First-principles data

formula & space group & system & theory & result \\
\hline
tetragonal Mo$_{4}$W$_{5}$(100) surface & I4/mmm & t$_{film}$ = 14.1 Å & r2SCAN & mean distance to the nearest neighbour 2.684 Å; distance between the film's outermost nuclei 12.30 Å; shortest distance between two atoms 2.624 Å \\
trigonal GaCo$_{2}$Ge$_{2}$(0001) surface & P$\bar{3}$m1 & t$_{film}$ = 9.4 Å & r2SCAN & mean distance to the nearest neighbour 2.375 Å; distance between the film's outermost nuclei 7.942 Å; shortest distance between two atoms 2.352 Å \\
CrMo & - & (010) film, ≈11-Å-thick layer, film plane {110} in the underlying cubic frame, outermost Cr exchanged for Ti & PBEsol & mean distance to the nearest neighbour 2.571 Å; height between the outermost atoms 8.610 Å; distance from a replaced site to the nearest atom of the rest of the film 2.571 Å \\
hexagonal CuCoRu$_{2}$(11$\bar{2}$0) surface & P$\bar{6}$m2 & t$_{film}$ = 3.9 Å & r2SCAN & mean distance to the nearest neighbour 2.423 Å; distance between the film's outermost nuclei 2.403 Å; shortest distance between two atoms 2.364 Å \\
LaAuZn2Si & Imm2 & (100) surface, 12.7 Å film & r2SCAN & mean distance to the nearest neighbour 2.627 Å; distance between the film's outermost nuclei 10.83 Å; shortest distance between two atoms 2.413 Å \\
orthorhombic Cd$_{2}$MgSTe$_{2}$(010) surface & Imm2 & t$_{film}$ = 13.2 Å & HSE06 & mean distance to the nearest neighbour 2.621 Å; distance between the film's outermost nuclei 11.46 Å; shortest distance between two atoms 2.522 Å \\
orthorhombic SnPd$_{2}$P(010) surface & Pnma & t$_{film}$ = 9.2 Å & r2SCAN & mean distance to the nearest neighbour 2.446 Å; distance between the film's outermost nuclei 7.456 Å; shortest distance between two atoms 2.271 Å \\
tetragonal MoCs$_{2}$OBr$_{5}$(100) surface & I4mm & t$_{film}$ = 7.5 Å & HSE06 & mean distance to the nearest neighbour 2.592 Å; distance between the film's outermost nuclei 7.074 Å; shortest distance between two atoms 1.657 Å \\